1. triclinic ordered In₀.₂₅Al₀.₅Ga₀.₂₅As₀.₇₅Sb₀.₂₅ (#1), P1-ordered, unlike-pair fraction 54%: DFT-LDA (remark: doubtful: it includes the strain energy of another functional's geometry) total energy minus that of the Cm configuration in which 54% of pairs are unlike -5.214 meV per atom